At the DFT-HSE06 level, VYSe4 [I41/a] shows a formation energy of -1.05 eV/atom.
At the MACE-MPA-0 (machine-learned potential) level, InZn3AgTe5 [P1] shows a formation energy of -0.42 eV/atom.
According to DFT-r2SCAN, SiRu2O6 [P-31m] has a formation energy of -1.59 eV/atom.
At the optB88-vdW level, CaAg3Al2 [Cmmm] shows a formation energy of -0.32 eV/atom.
According to SCAN, ReBa2AgO6 [Fm-3m] has a formation energy of -2.18 eV/atom.
According to DFT (LDA), LuBa2AsO6 [Fm-3m] has a formation energy of -2.94 eV/atom.
According to r2SCAN+SOC, Zn3Cu3Mg2 [Amm2] (remark: doubtful: it includes the strain energy of another functional's geometry) has a formation energy of -0.06 eV/atom.
According to PET-OMat-S (machine-learned potential), Sn2SeTe [Pmmn] has a formation energy of -0.36 eV/atom.
At the rev-vdW-DF2 level, GaIn2Sc3N6 [P3m1] shows a formation energy of -0.97 eV/atom.
At the MACE-MPA-0 (machine-learned potential) level, SiPdGe [P-62m] shows a formation energy of -0.01 eV/atom.
At the DFT-r2SCAN level, In2Mg6Ba [P4/mmm] shows a formation energy of -0.22 eV/atom.
According to HSE06+D3(BJ), As2OS2 [Cmc21] has a formation energy of -0.39 eV/atom.
According to r2SCAN+rVV10, BaSrCaF6 [Imm2] (remark: doubtful: it includes the strain energy of another functional's geometry) has a formation energy of -4.25 eV/atom.
According to DFT-r2SCAN, Pb2Si [I-4m2] has a formation energy of 0.36 eV/atom.
At the DFT-PBEsol level, ThBaRb2Te4 [P2/m] shows a formation energy of -1.33 eV/atom.
According to DFT-PBEsol, Ti5Fe [P4/mmm] has a formation energy of -0.12 eV/atom.